PbPdI$_{6}$ [R$\bar{3}$m], ε$_{biax}$ = +1.5% in the (0001) plane by PBEsol+DMFT → long-time d-shell moment in the paramagnet (maximum over sites) 0.010 Bohr magnetons, maximum instantaneous local moment of a d shell 0.800 Bohr magnetons, quasiparticle mass renormalization 1.007